When Ga2O3 (100) (β-gallia type) with a CuAu (101) overlayer is calculated with r2SCAN+rVV10, the interfacial distance is 2.33 Å.
We ran r2SCAN+rVV10 on Al2O3 (0001) (corundum type) with a NiAl (110) overlayer and found that its interfacial distance is 1.94 Å.
We ran r2SCAN+rVV10 on CuZn(110) on PbWO4(001) (scheelite structure) and found that its interfacial distance is 2.46 Å.
We ran r2SCAN+rVV10 on zircon-type ZrSiO4 (100) with a Re (0001) overlayer and found that its interfacial distance is 2.08 Å.
We ran r2SCAN+rVV10 on ZrO2 (111) (baddeleyite type) with an Ir (111) overlayer and found that its interfacial distance is 1.87 Å.
When ζ-Fe2N-type Mo2C (101) with a Sb (0001) overlayer is calculated with r2SCAN+rVV10, the interfacial distance is 1.99 Å.
We ran r2SCAN+rVV10 on wurtzite-type ZnO (10−10) with a Pb (001) overlayer and found that its interfacial distance is 2.40 Å.
When sinoite-type Si2N2O (110) with an Ir (001) overlayer is calculated with r2SCAN+rVV10, the interfacial distance is 1.72 Å.
We ran r2SCAN+rVV10 on Hf-terminated orthorhombic perovskite-type SrHfO3 (101) with a Co (0001) overlayer and found that its interfacial distance is 2.22 Å.
When HfO2 (100) (polar orthorhombic hafnia type) with a Pt (001) overlayer is calculated with r2SCAN+rVV10, the interfacial distance is 1.71 Å.
When Ni(001) on HfGeO4(001) (scheelite structure) is calculated with r2SCAN+rVV10, the interfacial distance is 1.53 Å.
When N-terminated ε-Fe2N-type Ta2N (11−21) with a Rh (001) overlayer is calculated with r2SCAN+rVV10, the interfacial distance is 1.39 Å.